Calculated properties

formula  case  method  remark  Hf–Si separation at the saddle point for the bond that forms [Å]  Cl–Si separation at the saddle point for the bond that forms [Å]  Hf–Cl separation at the saddle point for the bond that breaks [Å]  transition-state distance of the cleaved Si-Si bond [Å]  lower bound for the imaginary normal-mode frequency of the first-order saddle point [cm-1]
Cl-terminated Si(100)-(2×1), one Cl per surface dimer atom  reaction HfCl4 → HfCl3* + Cl* (opening one of the surface's Si-Si bonds), supercell area of 1.18 nm²  r²SCAN+rVV10  the saddle covers only part of the step  2.84  2.12  2.97  3.51  17